{"formula": "GaAl2P3", "sg": "No. 156", "xc": "PBEsol", "ρ_calc [g cm⁻³]": 2.946, "mean NN distance [Å]": 2.363, "unit-cell parameter a [Å]": 3.861, "lattice constant c [Å]": 9.457, "average distance from the P site to its 4 nearest neighbors [Å]": 2.364}
{"formula": "GeSnSe2", "sg": "No. 28", "xc": "rev-vdW-DF2", "ρ_calc [g cm⁻³]": 5.587, "mean NN distance [Å]": 2.689, "unit-cell parameter a [Å]": 5.876, "lattice parameter b [Å]": 5.952, "lattice constant c [Å]": 5.936, "mean distance between the Se site and its first-shell neighbors [Å]": 2.806}